{"formula": "H4 Li2 Pd1", "sg": "P4_2/mnm", "xc": "r2SCAN meta-GGA", "formation enthalpy [eV per atom]": -0.32}
{"formula": "Ni1 Si2 Zr2", "sg": "I4/mmm", "xc": "r2SCAN meta-GGA", "formation enthalpy [eV per atom]": -0.26}
{"formula": "Au1 Br1 Te2", "sg": "Cmcm", "xc": "r²SCAN+rVV10", "formation enthalpy [eV per atom]": -0.18}
{"formula": "Ba3 Ge3 Sr2", "sg": "P1", "xc": "r2SCAN meta-GGA", "formation enthalpy [eV per atom]": -0.63}